DFT results

We ran DFT-HSE06 on a vacant nitrogen site in sinoite (disilicon dinitride oxide) (remark: further charges may be stable) and found that its (0/1+) level relative to the valence band maximum is 2.95 eV, its donor ionization energy (0/1+) is 3.63 eV, its acceptor ionization energy (1−/0) is 3.60 eV, its (1−/0) level's depth below the conduction band minimum is 2.98 eV, its (2−/1−) level relative to the valence band maximum is 6.13 eV and its (2−/1−) level's depth below the conduction band minimum is 0.46 eV.

We ran DFT-r2SCAN on sulfur replacing oxygen paired with sulfur replacing oxygen in quartz (silicon(IV) oxide) (P3221, no. 154) (remark: at or just beyond a band edge in HSE06) and found that its acceptor ionization energy (1−/0) is 6.98 eV.

We ran DFT-HSE06 on promethium replacing tin in ordered BeSnAs1.5P0.5 (C2, no. 5) (remark: 4f levels left out) and found that its acceptor ionization energy (1−/0) is 0.03 eV and its (1−/0) level's depth below the conduction band minimum is 1.33 eV.

We ran r2SCAN with HSE06 band edges on interstitial C in 21R-SiC (R3m) and found that its (1+/2+) level relative to the valence band maximum is 0.80 eV, its (1+/2+) level's depth below the conduction band minimum is 1.94 eV, its (0/1+) level relative to the valence band maximum is 1.59 eV and its donor ionization energy (0/1+) is 1.14 eV.

We ran DFT-HSE06 on W on Nb's site in AgNb(PO4)2 (C2/m) and found that its (0/1+) level relative to the valence band maximum is 1.52 eV, its donor ionization energy (0/1+) is 1.47 eV, its acceptor ionization energy (1−/0) is 2.71 eV and its (1−/0) level's depth below the conduction band minimum is 0.29 eV.

When selenium on the cadmium site in ordered Cd0.5Zn0.5Se (Cm, no. 8) (on the 2a site, fractional coordinates 0, 0, 0) is calculated with r2SCAN+rVV10 with HSE06 band edges, the (1+/2+) level relative to the valence band maximum is 0.06 eV, the (1+/2+) level's depth below the conduction band minimum is 1.79 eV, the (0/1+) level relative to the valence band maximum is 0.47 eV, the donor ionization energy (0/1+) is 1.38 eV, the acceptor ionization energy (1−/0) is 1.61 eV and the (1−/0) level's depth below the conduction band minimum is 0.23 eV.

When germanium replacing indium paired with nitrogen replacing oxygen in cubic diindium trioxide is calculated with PBE0, the (0/3+) level relative to the valence band maximum is 1.96 eV.

We ran r2SCAN with HSE06 band edges on lanthanum replacing calcium in Sr2CaBN3 (P4/mmm, no. 123) and found that its (0/1+) level relative to the valence band maximum is 1.70 eV and its donor ionization energy (0/1+) is 0.00 eV.